At the r2SCAN+rVV10 level, KTbIn2Cl6 (R3) shows a shortest Tb–Cl bond length of 2.62 Å, a shortest K–Cl bond length of 3.00 Å and a shortest In–Cl bond length of 3.05 Å. At the r2SCAN level, orthorhombic Cl4 Cu1 Ga1 (#33) shows a shortest Ga–Cl bond length of 2.19 Å and a shortest Cu–Cl bond length of 2.31 Å. According to r2SCAN, TiWZn (P4/nmm) has a minimum Zn–Zn interatomic distance of 2.61 Å, a minimum W–W interatomic distance of 2.70 Å and a shortest Ti–W bond length of 2.72 Å. At the r2SCAN level, orthorhombic Ca2 N2 Ni1 Rh1 (#47) shows a shortest Ni–N bond length of 1.75 Å, a shortest Rh–N bond length of 1.87 Å and a shortest Ca–N bond length of 2.51 Å. According to r2SCAN+rVV10, C13H14N2O5S (P-1) has a shortest H–O bond length of 0.98 Å, a shortest H–N bond length of 1.03 Å, a shortest C–H bond length of 1.08 Å, a shortest C–O bond length of 1.22 Å, a shortest C–N bond length of 1.34 Å and a minimum C–C interatomic distance of 1.36 Å. According to r2SCAN, orthorhombic Ir2 Nb1 W1 (#47) has a minimum Ir–Ir interatomic distance of 2.74 Å, a shortest W–Ir bond length of 2.76 Å and a shortest Nb–Ir bond length of 2.80 Å. At the r2SCAN level, orthorhombic Ca1 In2 Ir1 (#63) shows a shortest Ir–In bond length of 2.76 Å and a shortest Ca–Ir bond length of 2.97 Å. According to r2SCAN, tetragonal Au1 Hf4 In1 (#123) has a shortest Hf–Au bond length of 2.96 Å, a minimum Hf–Hf interatomic distance of 3.08 Å and a minimum In–In interatomic distance of 3.16 Å. According to r2SCAN+rVV10, monoclinic C<sub>10</sub>H<sub>12</sub>O<sub>4</sub> (#14) has a shortest C–H bond length of 1.09 Å, a shortest C–O bond length of 1.20 Å and a minimum C–C interatomic distance of 1.50 Å. At the r2SCAN level, tetragonal Cu2 Pt1 Y5 (#140) shows a minimum Cu–Cu interatomic distance of 2.39 Å, a shortest Y–Cu bond length of 2.81 Å and a shortest Y–Pt bond length of 3.03 Å. At the r2SCAN level, orthorhombic In2 La1 Mg3 (#71) shows a minimum In–In interatomic distance of 2.79 Å, a shortest Mg–In bond length of 2.84 Å and a shortest La–In bond length of 3.41 Å. At the r2SCAN level, orthorhombic As1 Ca2 Pt2 (#71) shows a shortest Pt–As bond length of 2.61 Å and a shortest Ca–Pt bond length of 2.99 Å. At the r2SCAN level, monoclinic Ag2 Ca8 Pt1 (#8) shows a shortest Ca–Pt bond length of 2.98 Å and a shortest Ca–Ag bond length of 2.99 Å. According to r2SCAN+rVV10, tetragonal Al2 Ge1 Te1 (#122) has a shortest Al–Ge bond length of 2.44 Å and a shortest Al–Te bond length of 2.74 Å. At the r2SCAN level, hexagonal Al2 Cr1 Zr6 (#189) shows a shortest Zr–Cr bond length of 2.71 Å and a shortest Zr–Al bond length of 2.98 Å. According to r2SCAN+U+rVV10, orthorhombic Br4 In2 V1 (#55) has a shortest V–Br bond length of 2.63 Å and a shortest In–Br bond length of 3.15 Å.